Computed values

| Crystal | Space group | Case | Method | Result |
|---|---|---|---|---|
| TaRu3Al2 | P4/mmm | Zr_Ta defect, site fraction 1/4 | MS-PBEl | density of states within about 0.4 eV of the Fermi level 0.437 states/eV per atom |
| Fe3As | Pm-3n | - | SCAN+rVV10 | density of states within about 0.4 eV of the Fermi level 0.517 states/eV per atom; spin polarisation near the Fermi level -48.13 %; largest spin moment on one atom 2.559 μB |
| HfZn8 | I4/mmm | H_i⁰ defect, 27 atoms per supercell | r2SCAN+SOC | density of states within about 0.4 eV of the Fermi level 0.317 states/eV per atom |
| Sc3Ru2Pt | P-3m1 | Ag_Pt defect, site fraction 1/6 | r2SCAN | density of states within about 0.4 eV of the Fermi level 0.379 states/eV per atom |